| crystal | symmetry | case | functional | remark | result |
|---|---|---|---|---|---|
| gas-phase reaction La(iPrCp)3 + H2O → La(iPrCp)2(OH) + iPrCpH | - | - | ωB97M(2)//PBE0-D3(BJ) | not checked against measurements; the saddle lies below the separated products; the barrier from the reactants' complex may be much higher | enthalpy of activation at 298 K (one step, relative to separated reactants) 36.0 kJ mol⁻¹ |
| hydroxylated wz-ZnO(0001) with 5.6 OH per nm² in bridging positions | - | band of the Zn-O stretch of O bonded to Mo and Zn (mixed with the skeletal bend at Mo bonded to Cl and four O; one mode per cell) at the reacting site after the step O-H* + MoO2Cl2 → O-MoO2Cl* + HCl, 1.1 nm² supercell | PBEsol | the slab has an unscreened polarization field; the product may have lower forms | average bond length for the stretching mode 1.969 angstrom |
| gas-phase reaction SiF2 → SiF + F | - | - | a collision-limit estimate on ωB97M-V//PBE0-D3(BJ) with Lindemann falloff | not checked against measurements | decadic logarithm of the maximum rate coefficient in s⁻¹ at 300 °C in 100 Pa of N₂ -48.6 |
| a-SiO₂ with 4.1 F atoms/nm² | - | etch step (*O)2SiF2 + CF3(g) → (*O)SiF2(CF3) + *O• (CF3• breaking the Si-O back bond, from the Si side), site with one Si having initial d(Si–F) = 1.56, 1.58 Å and d(Si–O) = 1.60, 1.61 Å, breaking the 1.61 Å bond, cell area 1.45 nm² | r2SCAN+rVV10 | one patch of a glass that a learned potential made; one site of one small amorphous model; the surface is metastable, as it has a lower form | final-state length of the newly formed Si–C bond 1.92 angstrom |
| amorphous InGaZnO₄ | - | In atom (bonded to 5 O; 3.93 Å from the defect) at interstitial H (charge +1; as a hydroxyl; nearest metals Ga at 2.5 Å, Zn at 2.5 Å, Zn at 2.7 Å, Ga at 2.8 Å and Ga at 3.0 Å) | r²SCAN | such values missed their lab check, which had only other elements; a learned potential made the glass; includes a lasting rearrangement of the glass | ¹¹⁵In quadrupolar coupling constant C_Q -194 MHz; electric-field-gradient (EFG) asymmetry η 0.67 |
| gas-phase reaction MoCl4(NMe2) → MoCl3(NMe2) + Cl | - | - | PBE0-D3(BJ) | - | Mo-Cl internuclear distance to the outgoing ligand in the undissociated reactant 2.306 angstrom; total Mayer-Wiberg bond order to the leaving ligand 0.83; reciprocal of the compliance constant of the bond that breaks 127 N/m; Bader fragment charge of the leaving ligand before dissociation -0.52 e; vertical electronic dissociation energy (unrelaxed fragments) 298 kJ mol⁻¹ |
| wurtzite AlN | P6₃mc | v_Al defect, charge -3, atom: Al with 4 N at 1.78 to 1.92 Å, 3.1 Å from the defect | r2SCAN ΔSCF | such values missed their lab check, which had only other elements | Al 2p BE shift vs. pristine crystal -1.76 eV; Al 2p BE shift due to initial-state effects, relative to the perfect lattice -1.76 eV; final-state relaxation contribution to the Al 2p BE shift from the perfect-lattice value 0.00 eV |
| interstitial O₂ molecule in a-InGaZnO of composition In:Ga:Zn = 10:1:1 | - | mean of void-adjacent sites | DD-PBE0 | a learned potential made the glass; not checked against measurements, and a related check on crystals missed | correlation energy U 0.14 eV |